First-principles data

| crystal | case | method | remark | quadrupole coupling C_Q of ¹⁷O [MHz] |
|---|---|---|---|---|
| low-density a-InGaZnO4 model with ρ = 4.75 g·cm⁻³ | O atom (bonded to 2 In and 1 Zn; 3.95 Å from the defect) at interstitial H (charge -1; as a hydroxyl; nearest metals Ga at 2.4 Å, Zn at 2.7 Å, In at 2.7 Å, In at 2.9 Å and Ga at 2.9 Å) | LAK on r2SCAN geometries | such values missed their lab check; a learned potential made the glass; it may ionize in a larger cell; metals trap two of the electrons, and in HSE06 such forms are almost never as stable as charge +1 | 4.06 |